formula, space group, theory, long-wavelength index of refraction, ion-clamped dielectric constant, index of refraction at 589 nm, static electronic birefringence, Δn at 589 nm, photon energy hν at the 1 per micron onset of direct absorption [eV]
Pb₃Se₂Br₂, "C2/m, No. 12", r2SCAN+rVV10 shifted to the HSE06 gap, 2.91, 8.47, 3.45, 0.377, 0.774, 1.87